Ni3Sn4 in C2/m, (201) surface, no spin; r²SCAN; surface energy σ 1.05 J m⁻²
Co2Be in I4/mmm, (105)-oriented surface; r²SCAN; surface energy σ 2.52 J m⁻²